| Compound | Space group | Functional | Formation energy [eV/atom] |
|---|---|---|---|
| Mo3 Ta4 | #139 | revTPSS | -0.17 |
| O5 Pb1 Rh1 Sr2 | #71 | DFT (r2SCAN) | -1.93 |